First-principles data

r²SCAN+rVV10 predicts that an O atom (in C5H3F6O2; bonded to C, and to Si of the surface; accepting an H bond from O) of reacted hexafluoroacetylacetone (enol) (turned into C5H3F6O2 (with H from the slab, on Si)) on H-terminated Si(110) (one H per top-layer Si atom) (surface concentration Γ = 0.80 nm⁻²) (remark: other products may be lower) has an O-C bond distance of 1.43 Å, a distance from adsorbate O to the bonded surface Si atom of 1.70 Å, a hydrogen-bond distance to the H of the donor O–H group of 2.17 Å and a height z (z = 0 at the top heavy atom of the adsorbate-free surface) of 1.5 Å.
r2SCAN predicts that a nearest-neighbor V<sub>Cd</sub>–Na<sub>Cd</sub> pair in zinc-blende cadmium telluride in #216 (energetically preferred configuration in each charge state) (remark: the pair may not be bound; not checked against measurements) has a lowest principal value of the defect elastic dipole, q = -3, Fermi energy at the valence-band maximum (expansion positive) of -5.5 eV, an intermediate principal component of the defect elastic dipole in charge state -3, Fermi energy at the valence-band maximum, positive for a defect that expands the host of -5.4 eV and a maximum eigenvalue of the elastic dipole tensor P<sub>ij</sub> for q = -3 and E<sub>F</sub> = E<sub>VBM</sub> (positive = expansive) of -5.0 eV.